{"compound": "wurtzite cadmium telluride", "space_group": "P6_3mc, No. 186", "system": "(11-20) slab, 7.0 Å film", "method": "RPBE+D3", "ionization energy [eV]": 5.41, "experiment": "CdTe (F-43m): ionisation energy 5.7 eV"}
{"compound": "monoclinic ordered W0.5Mo0.5S2", "space_group": "C2/m, No. 12", "system": "free-standing 2D crystal, 2 layers", "method": "GGA-PBE", "ionization energy [eV]": 5.36}
{"compound": "beta-silicon nitride", "space_group": "P6_3/m, No. 176", "system": "(0001) slab, 7.3 Å film", "method": "revPBE", "ionization energy [eV]": 5.45}
{"compound": "rhombohedral BiSbSeTe2", "space_group": "R3m, No. 160", "system": "free-standing 2D crystal, 2 layers", "method": "RPBE+D3", "remark": "doubtful", "ionization energy [eV]": 4.83}
{"compound": "rutile germanium dioxide", "space_group": "P4_2/mnm, No. 136", "system": "(101) slab, 9.7 Å film", "method": "GGA-PBEsol", "ionization energy [eV]": 7.34}
{"compound": "ordered GaSe0.5S0.5", "system": "free-standing 2D crystal", "method": "RPBE", "remark": "doubtful", "ionization energy [eV]": 5.88}
{"compound": "wurtzite aluminum arsenide", "space_group": "P6_3mc, No. 186", "system": "(11-20) slab, 4.0 Å film", "method": "GGA-PBE", "ionization energy [eV]": 5.70, "experiment": "AlAs (F-43m): ionisation energy 6 eV"}
{"compound": "trigonal Al3As2Ga3PSb3", "space_group": "P31m, No. 157", "system": "(10-10) slab, 18.8 Å film", "method": "HSE06@PBE", "ionization energy [eV]": 4.81}
{"compound": "beta-platinum(II) iodide", "system": "(001) slab, 6.8 Å film", "method": "GGA-PBEsol", "ionization energy [eV]": 5.52}
{"compound": "LiBiSeTe", "space_group": "Pmn21", "system": "(100) surface, 8.9 Å film", "method": "rev-vdW-DF2", "ionization energy [eV]": 5.00}
{"compound": "rhombohedral I6MnTi", "space_group": "R3, No. 146", "system": "free-standing 2D crystal, 2 layers", "method": "DFT-LDA", "ionization energy [eV]": 5.67}
{"compound": "monoclinic SSb2SeTe", "space_group": "P2_1/m, No. 11", "system": "free-standing 2D crystal, 2 layers", "method": "PBE+D3(BJ)", "ionization energy [eV]": 4.88}